Simulation summary

With DFT (r2SCAN), we obtain for rhombohedral Bi₃F₃Ga₂In₂ (R3, no. 146) a calculated energy gap of 0.00 eV.